DFT results

[HSE06] tetragonal Sr₄Sb₂S (space group I4/mmm): computed min. direct gap = 1.490 eV, reciprocal of the direction-averaged inverse hole effective mass = 0.337 m_0
[mTASK] trigonal Zn₇CdS₇Se (space group P3m1): computed bandgap energy = 2.53 eV